Computed values

Si (Fd3̄m, no. 227), perfect 60° dislocation with an interstitial N at its core,, Burgers vector 1/2⟨110⟩, line along ⟨110⟩, glide plane (111), core structure: glide set, with a 5/7 ring and its core atoms paired along the line, one defect per 15.4 Å of line / r²SCAN (remark: this method missed its lab check; the clean dislocation would itself be charged) / binding energy to the dislocation (positive if they attract, charge 0): 1.94 eV